Mn2Pd4SiGe (C2/m), 2 + 2 superlattice
functional: r2SCAN meta-GGA
remark: doubtful: it includes the strain energy of another functional's geometry
formation energy: -0.52 eV/atom

Ni5Mn (#38)
functional: r2SCAN meta-GGA
volume: 11.0 Å³/atom

FeIr4ZnGa2 (P4/mmm)
functional: HSE06 hybrid DFT
density of states within about 0.4 eV of the Fermi level: 0.141 states/eV per atom
spin polarisation near the Fermi level: 18.77 %
largest spin moment on one atom: 3.647 μB

SnCu2STe2 (#44)
functional: r2SCAN meta-GGA
volume: 25.6 Å³/atom